GaAlAsN (Pmc21)
functional: DFT-PBEsol
formation energy from the elements: -0.47 eV/atom

AlAsSeSn (#156)
functional: MACE-MPA-0+D3(BJ) (machine-learned potential)
formation energy from the elements: -0.33 eV/atom

O6Pd2PtTc (#65)
functional: DFT (LDA)
remark: doubtful: it includes the strain energy of another functional's geometry
formation energy from the elements: -0.93 eV/atom

Ba3NiO4 (#167)
functional: DFT-HSE06
formation energy from the elements: -2.28 eV/atom

N4Nb3Zr3 (#155)
functional: SG4
formation energy from the elements: -1.37 eV/atom

N5V2W3 (#187)
functional: optB88-vdW
remark: doubtful: it includes the strain energy of another functional's geometry
formation energy from the elements: -0.76 eV/atom

Ga4In2PSb5 (P3m1)
functional: DFT (LDA)
formation energy from the elements: -0.11 eV/atom

AlGa2In2P5 (#160)
functional: PET-OMAD-S (machine-learned potential)
formation energy from the elements: -0.33 eV/atom

Be3CdS6Zn2 (#156)
functional: PET-OMat-S (machine-learned potential)
formation energy from the elements: -0.82 eV/atom

Cu2GeSiSr2 (#99)
functional: DFT-r2SCAN
formation energy from the elements: -0.39 eV/atom

Cu2GaInTe4 (#121)
functional: PET-MAD-S 1.6 (machine-learned potential)
formation energy from the elements: -0.36 eV/atom

HfPt (P4/nmm)
functional: DFT-r2SCAN
formation energy from the elements: -0.96 eV/atom
experiment: HfPt (phase not stated): formation enthalpy = -226.7 kJ/mol (crystal structure not reported)

C4Hf2TaV (#139)
functional: PET-OMat-S (machine-learned potential)
formation energy from the elements: -0.72 eV/atom

HfPdSi (#187)
functional: vdW-DF3-opt1
formation energy from the elements: -0.83 eV/atom

K3Rb5S4 (#6)
functional: mBEEF
formation energy from the elements: -1.20 eV/atom

La2MgNa (#25)
functional: DFT-r2SCAN
formation energy from the elements: 0.10 eV/atom